DFT results

[HSE06-D3(BJ) on r2SCAN+rVV10 geometries] bilayer of ZrSSe (Se-Zr-S from the bottom) on GaSe midway between AbbA BcA and AbbA CaB stacking, sites lettered from the bottom, anions in capitals, strained to a common lattice (remark: not checked against measurements; sensitive to the layer spacing, which this method didn't relax): ΔE relative to the AbbA BcA configuration = 29.51 meV per unit cell